Calculations on the reaction Rh(CH2CHCH2)* + O* → Rh* + CH2CH(CH2)O* on Rh(100) with harmonic transition-state theory on RPBE//rev-vdW-DF2 (remark: the saddle is only one stage's, and another may be higher; DFT didn't follow the whole path) yield a log10 of the forward rate constant in s⁻¹ (200 °C, per site at unit coverages) of -6.8, a log10 of the forward rate constant in s⁻¹ (300 °C, per site at unit coverages) of -3.7, a log10 of the forward rate constant in s⁻¹ (400 °C, per site at unit coverages) of -1.6 and a log10 of the backward rate constant in s⁻¹ (300 °C, per site at unit coverages) of 3.1.
With harmonic transition-state theory on rev-vdW-DF2, we obtain for the reaction Ir(MeCp)(cod)* + H* → Ir(cod)* + MeCpH* on Ir(211) (MeCpH: 1-methylcyclopentadiene, cod: 1,5-cyclooctadiene) (remark: this method missed its lab check on barriers; an adsorbate's ring lies on the surface, and has nearly left its metal; a much lower path may exist) a log10 of the forward rate constant in s⁻¹ (200 °C, per site at unit coverages) of -2.0, a log10 of the forward rate constant in s⁻¹ (300 °C, per site at unit coverages) of 0.8 and a log10 of the forward rate constant in s⁻¹ (400 °C, per site at unit coverages) of 2.7.
With harmonic transition-state theory on RPBE//rev-vdW-DF2, we obtain for the loss of one Cl atom from adsorbed MoCl₄ to the Mo(321) surface, leaving MoCl₃* and Cl*, at an oxygen precoverage of 10.8 atoms per nm² (in-plane cell area 1.11 nm²) (remark: the layer rearranges into a higher form than its reference, and a lower one may exist; it may split as it lands; may be too fast, as any rise to the separated fragments isn't counted) a log10 of the forward rate constant in s⁻¹ (200 °C) of 9.1, a log10 of the forward rate constant in s⁻¹ (300 °C) of 9.7 and a log10 of the forward rate constant in s⁻¹ (400 °C) of 10.2.